At the PBEsol ΔSCF on r2SCAN geometries level, F on O's site next to Zr on Hf's site in monoclinic HfO2 (P21/c) (charge -1, on the O site with 3 Hf at 2.04 to 2.14 Å, atom: F with 2 Hf at 2.15 to 2.24 Å, 1 Zr at 2.26 Å and 6 O at 2.46 to 2.78 Å, part of the defect) (remark: such values missed their lab check, which had only other elements) shows a F 1s BE shift referenced to the fluorine-on-oxygen defect with charge +1 of -0.69 eV.
At the PBEsol ΔSCF on r2SCAN+rVV10 geometries level, an F atom (in F5W; bonded to W; F-W 1.83 Å; one of 2 alike) of the adsorbed product of the step WF6 → WF5* + F* on Ru(0001)-(2×2) with 0.25 ML of O in hcp sites (surface concentration Γ = 0.99 nm⁻²) (remark: not checked against measurements; the product may have lower forms) shows a F 1s BE shift (after adding the work function of the surface without adsorbates, reference: F attached to W in WF6 vapor) of -3.14 eV.
At the PBEsol ΔSCF on r2SCAN+rVV10 geometries level, an F atom (bonded to C; F-C 1.37 Å; one of 4 alike) of intact adsorbed hexafluorobutadiene on CoSi2(111) (bare, Si-Co-Si termination) (surface concentration Γ = 0.91 nm⁻²) (remark: not checked against measurements; at best metastable, as a reacted form is lower) shows an EB(F 1s) plus adsorbate-free surface work function, minus EB of F bonded to C in gaseous C4F6 (F–C 1.31 Å) of -3.62 eV.
According to PBEsol ΔSCF on r2SCAN+rVV10 geometries, an F atom (bonded to Ga of the surface) of reacted hexafluorobutadiene (split into F (on Ga) and C4F5 (on Ga and O)) on bare β-Ga2O3 (010) surface (surface concentration Γ = 0.73 nm⁻²) (remark: not checked against measurements; the surface is metastable, as it has a lower form; other products may be lower) has a ΔEB(F 1s) relative to gas-phase C4F6, F bonded to C at 1.31 Å of -4.88 eV.
At the r2SCAN ΔSCF on r2SCAN+rVV10 geometries level, an F atom (bonded to Nb; F-Nb 1.89 Å; one of 4 alike) of intact adsorbed NbF5 on uncovered (111) face of copper (surface concentration Γ = 1.14 nm⁻²) (remark: not checked against measurements) shows a ΔEB(F 1s) + Φ(adsorbate-free surface), relative to the average over 5 F bonded to Nb in gaseous NbF5 of -3.47 eV, an initial-state part of the F 1s shift (relative to F bonded to Nb in gaseous NbF5, a mean over 5 such atoms, after adding the adsorbate-free surface's work function) of -0.50 eV and a final-state (screening) part of the F 1s shift (relative to F bonded to Nb in gaseous NbF5, a mean over 5 such atoms, after adding the adsorbate-free surface's work function) of -2.97 eV.
At the HSE06 ΔSCF on r2SCAN geometries level, the (F(i) + S(C)) complex in 4H-SiC (4H polytype, charge +1, on the C site with 4 Si at 1.88 to 1.90 Å, atom: F with 3 Si at 1.91 to 1.93 Å, 1 S at 2.23 Å and 5 C at 2.29 to 2.35 Å, part of the defect) (remark: such values missed their lab check, which had only other elements) shows a F 1s BE shift referenced to the fluorine-on-carbon defect with charge +1 of -2.11 eV.
At the r2SCAN ΔSCF level, the (Mg(Zr) + F(O)) complex in monoclinic ZrO2 (charge -1, on the O site with 3 Zr at 2.05 to 2.16 Å, atom: F with 1 Mg at 2.17 Å, 2 Zr at 2.17 to 2.26 Å and 4 O at 2.57 to 2.78 Å, part of the defect) (remark: such values missed their lab check, which had only other elements) shows a F 1s BE shift referenced to the fluorine-on-oxygen defect with charge +1 of -0.92 eV, a F 1s BE shift due to initial-state effects, relative to the F-on-O defect at q = +1 of -0.97 eV and a final-state contribution to the F 1s core-level shift relative to F on the O site in charge state +1 of 0.05 eV.
According to HSE06 ΔSCF on r2SCAN+rVV10 geometries, an F atom (bonded to Si of the surface; one of 3 alike) of reacted ClF3 (split into Cl (on Si) and 3 × F (on Si)) on bare Si(100), with buckled dimers (p(2×2)) (coverage 0.85 per nm²) (remark: not checked against measurements; other products may be lower) has a F 1s BE shift from the 3-atom average of F bonded to Cl in gas-phase ClF3 of -2.71 eV.
At the HSE06 ΔSCF on r2SCAN+rVV10 geometries level, an F atom (bonded to Mo; one of 6 alike) of intact adsorbed MoF6 on bare, unpassivated (110) InP (surface concentration Γ = 0.68 nm⁻²) (remark: not checked against measurements; less sure, as electrons probably drifted into a level that the hole pulls down) shows an EB(F 1s) − EB(F 1s, F bonded to Mo in MoF6 gas) of -3.85 eV.
At the HSE06 ΔSCF on r2SCAN+rVV10 geometries level, an F atom (in C4F3; bonded to C; F-C 1.33 Å) of reacted hexafluorobutadiene (split into 3 × F (on La) and C4F3 (on La and O)) on adsorbate-free hexagonal La2O3(0001) (surface concentration Γ = 0.83 nm⁻²) (remark: not checked against measurements; other products may be lower; a little less sure, as it converged slowly) shows a ΔEB(F 1s) relative to gas-phase C4F6, F bonded to C at 1.31 Å of -2.01 eV.
At the r2SCAN ΔSCF on r2SCAN+rVV10 geometries level, an F atom (in C5HF6O2; bonded to C; one of 6 alike) of reacted hexafluoroacetylacetone (enol) (split into C5HF6O2 (on N and Si) and H (on N)) on bare β-Si3N4 (0001) surface (surface concentration Γ = 0.67 nm⁻²) (remark: not checked against measurements; the surface is metastable, as it has a lower form; other products may be lower) shows a core-level F 1s binding-energy shift relative to F bonded to C in gaseous Hhfac, a mean over 6 such atoms of -1.41 eV, an initial-state part of the F 1s shift (relative to F bonded to C in gaseous Hhfac, a mean over 6 such atoms) of -0.33 eV and a final-state (screening) part of the F 1s shift (relative to F bonded to C in gaseous Hhfac, a mean over 6 such atoms) of -1.08 eV.
According to HSE06 ΔSCF on r2SCAN+rVV10 geometries, an F atom (bonded to C; one of 6 alike) of intact adsorbed hexafluoroacetylacetone (enol) on fluorinated wurtzite ZnO(10-10), with 11.9 F per nm² (coverage 0.75 per nm²) (remark: not checked against measurements; the surface is metastable, as it has a lower form; at best metastable, as a reacted form is lower; a bond of the surface opens) has a core-level F 1s binding-energy shift relative to F bonded to C in gaseous Hhfac, a mean over 6 such atoms of 0.21 eV.